DFT results

With r2SCAN+rVV10, we obtain for trigonal PdSeS (P3m1, no. 156) a Pd 4d orbital occupancy per atom of 8.6, an EF-referenced center of mass of the occupied Pd 4d partial DOS of -4.20 eV, a Se 4p orbital occupancy per atom of 4.2, an EF-referenced center of mass of the occupied Se 4p partial DOS of -3.74 eV, a S 3p orbital occupancy per atom of 4.4 and an EF-referenced center of mass of the occupied S 3p partial DOS of -3.68 eV.
Calculations on triclinic potassium silver molybdenum bromide KAg2MoBr8 (P-1, no. 2) with r2SCAN+U+rVV10 yield a ρλ product along the least favorable axis of 129 ×10⁻¹⁶ Ω m² and a spin polarisation of the current of 17 %.
With r2SCAN+rVV10, we obtain for monoclinic thallium indium sulfide TlInS (P21/m, no. 11) an ε1 at 633 nm of 11 and a dielectric loss factor ε″ at 633 nm wavelength of 18.
With r2SCAN+rVV10 shifted to the HSE06 gap, we obtain for triclinic rhenium technetium sulfide ReTcS4 (P-1, no. 2) a calculated optical absorption onset relative to Eg of 0.05 eV, a direct absorption onset at α = 10 μm⁻¹ of 2.20 eV, a direct-transition absorption coefficient α(589 nm) of 6.4 per μm and an ideal PCE at 0.5 μm absorber thickness (direct transitions only) of 28.7 %.
With r²SCAN, we obtain for orthorhombic intermetallic CaPtIn2 (Cmcm, no. 63) a ρλ product along the least favorable axis of 22.2 ×10⁻¹⁶ Ω m².
Calculations on rhombohedral SrCaPo2 (R-3m, no. 166) with r2SCAN+rVV10 yield an energy offset between the first and second valence bands of 0.00 eV.
Calculations on Pr2Ni2I (Cmcm) with r2SCAN+rVV10 yield a total moment (4f moments not included) of 0.46 μB per formula unit, a magnetization excluding 4f moments of 0.043 T and a degree of spin polarisation at the Fermi energy in per cent (4f moments omitted) of -33.
Calculations on triclinic yttrium ruthenium bromide Y6RuBr10 (P-1, no. 2) with r2SCAN+rVV10 shifted to the HSE06 gap yield a n∞ of 2.62, an optical dielectric constant of 6.87, an index of refraction at 589 nm of 2.60, an optical birefringence (λ → ∞) of 0.301, a birefringence at 589 nm of 0.214 and a direct absorption onset at α = 1 μm⁻¹ of 0.70 eV.
With r²SCAN, we obtain for monoclinic intermetallic Ta3Nb4Au2 (C2/m, no. 12) an elastic stiffness constant C46 of 1.9 GPa.
Calculations on tetragonal barium ruthenium rhodium germanide BaRuRhGe2 (I-4m2, no. 119) with r²SCAN yield a heat of formation of -0.69 eV/atom.
With r²SCAN, we obtain for monoclinic yttrium nickel boride Y2Ni5B4 (C2/m, no. 12) an elastic stiffness constant C46 of -14.6 GPa.
With r²SCAN, we obtain for cubic intermetallic Ta6CrAl (Pm-3, no. 200) a plasma energy of 3.40 eV, a root-mean-square Fermi velocity of 3.31 ×10⁵ m/s, a ρ·λ of 15.5 ×10⁻¹⁶ Ω m² and a spin polarisation of the current of -1 %.
With r²SCAN, we obtain for Rh2Pt2Zn (C2/m) a heat of formation of -0.23 eV/atom.
With r²SCAN, we obtain for Sc4Pd7Si2 (Pbam) a mean Sc Bader volume of 10.7 Å3, a mean Pd Bader volume of 20.1 Å3 and a mean Si Bader volume of 13.9 Å3.
With r2SCAN+rVV10, we obtain for triclinic C28H22Ag2Cl2O8 (P-1, no. 2) an O 2p orbital occupancy per atom of 4.7, a mean energy of the filled oxygen 2p states measured from the valence band edge of -4.49 eV, a Cl 3p orbital occupancy per atom of 1.4 and a mean energy of the filled chlorine 3p states measured from the valence band edge of -9.06 eV.
With r²SCAN, we obtain for CaYNi2As2 (P-3m1) a main component Vzz of the EFG tensor at Ca of -0.83 ×10²¹ V/m², a Ca-site field-gradient asymmetry parameter of 0.00, a magnitude of CQ(Ca) of 0.818 MHz, a highest NQR transition frequency for Ca of 0.175 MHz, a main component Vzz of the EFG tensor at Y of -1.29 ×10²¹ V/m² and an Y-site field-gradient asymmetry parameter of 0.00.